{"compound": "SrCdS2O8", "space_group": "P-3m1", "method": "r2SCAN", "remark": "doubtful", "hole conductivity effective mass (directional harmonic mean) [m₀]": 2.686}
{"compound": "CsLiMgS2", "space_group": "I-4m2", "method": "PBEsol", "hole conductivity effective mass (directional harmonic mean) [m₀]": 1.553, "modulus of rigidity (Hill average) [GPa]": 17.98, "modulus of elasticity (Hill average) [GPa]": 44.45, "C11 [GPa]": 65.38, "C12 [GPa]": 10.96}
{"compound": "Al5P2As2Sb", "space_group": "I-4m2", "method": "LDA", "hole conductivity effective mass (directional harmonic mean) [m₀]": 0.391}
{"compound": "RbY2CsS4", "space_group": "P-6m2", "method": "PBEsol+SOC", "hole conductivity effective mass (directional harmonic mean) [m₀]": 0.798, "modulus of rigidity (Hill average) [GPa]": 27.55, "modulus of elasticity (Hill average) [GPa]": 68.87, "C11 [GPa]": 83.47, "C12 [GPa]": 28.12}
{"compound": "BeMgSn2As4", "space_group": "I-4", "method": "PBEsol", "hole conductivity effective mass (directional harmonic mean) [m₀]": 0.121, "modulus of rigidity (Hill average) [GPa]": 29.34, "modulus of elasticity (Hill average) [GPa]": 75.39, "C11 [GPa]": 81.33, "C12 [GPa]": 46.23}
{"compound": "Na2PdPtP2S8", "space_group": "Fmmm", "method": "HSE06", "hole conductivity effective mass (directional harmonic mean) [m₀]": 1.493, "modulus of rigidity (Hill average) [GPa]": 11.55, "modulus of elasticity (Hill average) [GPa]": 29.30, "largest normal-mode wavenumber at the simulation cell's Brillouin-zone center [cm^-1]": 606.2, "mixing energy relative to NaPdPS4 and NaPtPS4 in the I4/mcm structure [meV per atom]": -0.201, "Hill-averaged Poisson ratio": 0.268}
{"compound": "Ag2HgSiS3Se", "space_group": "Cm", "method": "PBEsol", "hole conductivity effective mass (directional harmonic mean) [m₀]": 0.919, "modulus of rigidity (Hill average) [GPa]": 16.84, "modulus of elasticity (Hill average) [GPa]": 46.11, "Hill-averaged Poisson ratio": 0.369, "longitudinal wave speed c_L in a polycrystal [km/s]": 3.761}
{"compound": "K2PbZnF6", "space_group": "Fm-3m", "method": "TASK", "hole conductivity effective mass (directional harmonic mean) [m₀]": 0.852}